Simulation summary

DFT-HSE06 gives Co2HfP2 [P-3m1] (remark: doubtful: it includes the strain energy of another functional's geometry) a formation energy of -0.71 eV/atom.
SCAN+rVV10 gives Al6VTa [Cmmm] (+2% biaxial strain parallel to (010)) a computed band gap of 0.00 eV.